DFT results

Decohesion at a (111) layer of fluorine atoms substituting for silicon in CoSi2 (space group Fm-3m, no. 225) (fluorite-type structure, 2.05 F per nm² or 1 per 4 primitive cells of the plane, neutral cell, cut between atomic planes 1.53 Å apart, with Si outermost on both sides) was studied in r2SCAN meta-GGA, where its traction (at a rigid opening of 0.25 Å) equals 22.3 GPa, its traction (at a rigid opening of 0.45 Å) equals 25.6 GPa, its traction (at a rigid opening of 0.65 Å) equals 22.8 GPa, its traction (at a rigid opening of 0.9 Å) equals 17.0 GPa, its traction (at a rigid opening of 1.4 Å) equals 7.50 GPa and its traction (at a rigid opening of 2.2 Å) equals 2.35 GPa.

Within r2SCAN meta-GGA, cleavage through a sheet of Ag on Cu sites in the (111) plane of Cu (space group Fm-3m) (6.03 Ag per nm² or 1 per 3 primitive cells of the plane, neutral cell, cut between atomic planes 2.06 Å apart) is found to have a traction (at a rigid opening of 0.25 Å) of 16.1 GPa, a traction (at a rigid opening of 0.45 Å) of 19.0 GPa, a traction (at a rigid opening of 0.65 Å) of 18.2 GPa, a traction (at a rigid opening of 0.9 Å) of 15.4 GPa, a traction (at a rigid opening of 1.4 Å) of 9.12 GPa and a traction (at a rigid opening of 2.2 Å) of 3.47 GPa.